First-principles data

When a substrate-free HfO<sub>2</sub> film 8 cation layers thick, cut parallel to the (-101) plane of the monoclinic P21/c crystal (with 3 × (O replaced by 2 F) on each face per 35 Å² cell) is calculated with PBEsol on r2SCAN+rVV10 geometries (remark: not checked against measurements), the γ<sub>surf</sub> (mean of both faces, relative to the crystal and free HF and H2O at 0 K) is -0.81 J/m², the energy measured from bulk monoclinic (P21/c) and reservoirs of free HF and H<sub>2</sub>O at 0 K is -220.3 meV per cation, the substitution energy per O replaced with 2 F, relative to the clean slab, with HF as reactant and H<sub>2</sub>O as by-product (negative if exothermic) is -1.667 eV and the magnitude of the vacuum-level offset between the two faces is 0.01 eV. When a free-standing (011) film of 12 cation layers cut from antipolar orthorhombic (Pbca) ZrO2 (indexed on a 10.1 × 5.3 × 5.1 Å cell, bare) is calculated with r2SCAN on r2SCAN+rVV10 geometries (remark: not checked against measurements), the γ<sub>surf</sub> (mean of both faces) is 1.71 J/m², the energy above the bulk monoclinic (P21/c) polymorph is 367.2 meV per cation, the energy of the parent bulk crystal relative to the bulk monoclinic (P21/c) phase is 39.8 meV per cation and the magnitude of the vacuum-level offset between the two faces is 0.01 eV. When a free-standing (100) film of 4 cation layers cut from non-polar orthorhombic (Pbcn) Hf0.5Zr0.5O2 (indexed on a 4.9 × 5.7 × 5.2 Å cell, Hf and Zr in alternate planes, bare) is calculated with r2SCAN+rVV10 (remark: not checked against measurements), the γ<sub>surf</sub> (mean of both faces) is 2.25 J/m², the energy above the bulk monoclinic (P21/c) polymorph is 1174.1 meV per cation, the energy of the parent bulk crystal relative to the bulk monoclinic (P21/c) phase is 131.9 meV per cation and the magnitude of the vacuum-level offset between the two faces is 0.00 eV.